DFT results

1. monoclinic SrAl4O7 in C2/c: r²SCAN shortest distance from Sr to its first shell of neighbours 2.525 Å, longest distance from Sr to its first shell of neighbours 2.807 Å